DFT results

crystal	space group	case	method	remark	surface energy σ [J/m²]
(100)-oriented Mo₂CoB₂ surface	Immm, No. 71	9.4 Å thick film	r²SCAN	-	4.1
(110)-oriented MgAgSn surface	I4/mmm, No. 139	9.0 Å thick film	r²SCAN+SOC	doubtful: it includes the strain energy of another functional's geometry	0.6